PBEsol run on SiO2(101) (α-cristobalite, 4.9 single silanols/nm²), band of the O-H stretch of OH bonded to Hf (the 3rd highest in wavenumber of 3 such; one mode per cell) at the reacting site before the step Hf-O-H* + HfCl4 → Hf-O-HfCl3* + HCl (earlier: HfCl4 binds at O-H and loses Cl as HCl, then H2O replaces the grafted group's Cl with OH, releasing HCl (three times)), computational cell 1.6 nm² in area (remark: not checked against measurements) finished: per-cell infrared absorption intensity for light polarized normal to the surface = 23 km/mol
PBEsol run on Si(001)-2×1 with adsorbed H on all spectator sites, band of the rock of SiH3 bonded to Ge (2 modes per cell) at the reacting site after the step SiH3CH3(g) → SiH3* + CH3* (at the two atoms of one dimer (bare Ge and bare Ge)), computational cell 2.4 nm² in area (remark: not checked against measurements; the product may have lower forms) finished: per-cell infrared absorption intensity for light polarized normal to the surface = 0.6 km/mol
PBEsol run on bare β-Si3N4(0001), band of the C-H stretch of CH3 bonded to N (the 2nd highest in wavenumber of 3 such; one mode per cell) at the reacting site after the step Hf(NEtMe)4 → Hf(NEtMe)3* + NEtMe*, 1.5 nm² cell (remark: not checked against measurements; the product may have lower forms) finished: per-cell infrared absorption intensity for light polarized normal to the surface = 7.4 km/mol